Calculated properties

Calculations on AlHgSeTe₃Tl (space group P1, No. 1) with HSE06 yield a calculated band gap of 1.2 eV. Calculations on LaMn₂Os₂P₄Y (space group C222, No. 21) with PBEsol yield a density of electronic states g(E) within roughly 0.2 eV on either side of the Fermi level of 0.577 states/eV per atom, a polycrystalline shear modulus in the Voigt-Reuss-Hill approximation of 95.39 GPa, an E_VRH of 235.8 GPa, a Hill-averaged Poisson ratio of 0.236, a longitudinal acoustic velocity (polycrystalline average) of 5.521 km/s and a transverse elastic wave velocity in the polycrystal of 3.246 km/s. Calculations on CaTlO6Cl (space group P312) with r2SCAN yield a formation energy of -0.5 eV per atom. Calculations on Ga₂MgN₄Si (space group Pmm2, No. 25) with HSE06 yield a calculated minimum direct band gap of 2.947 eV. With r2SCAN, we obtain for S₂Se₂TeZn₅ (space group Imm2, No. 44) a V/N of 22 Å³ per atom. Calculations on SSc (space group P6₃/mmc, No. 194) with PET-OMAD-S (machine-learned potential) (remark: without LO-TO splitting) yield a top zone-centre optical mode of 309 cm^-1. With PET-OMat-S (machine-learned potential), we obtain for AlBAsSb (space group Pmm2) (+3% uniaxial strain along [001]) a total energy per atom referenced to zero strain of 5.535 meV per atom and a uniaxial stress (+ tensile, − compressive) of 2.792 GPa. With PBEsol, we obtain for Ag₃F₇Hf (space group Cm, No. 8) a polycrystalline shear modulus in the Voigt-Reuss-Hill approximation of 9.88 GPa, an E_VRH of 27.37 GPa, a Hill-averaged Poisson ratio of 0.385, a longitudinal acoustic velocity (polycrystalline average) of 2.828 km/s and a transverse elastic wave velocity in the polycrystal of 1.223 km/s. Calculations on ordered MnS₀.₈Se₀.₂ (space group Cm, No. 8) with r2SCAN (remark: not the ground state) yield a total magnetic moment per atom of 2.5 μB/atom. Calculations on Ta4W3Al (space group Pmmm) with optB86b-vdW yield a V/N of 17 Å³ per atom. With PBEsol, we obtain for KNa2TlBrCl3 (space group Pm) (+3% biaxial strain in the (001) plane) a calculated band gap of 3.5 eV. With rVV10, we obtain for C₂CuN₂Te₂ (space group P1̄, No. 2) a density of electronic states g(E) within roughly 0.2 eV on either side of the Fermi level of 0.121 states/eV per atom.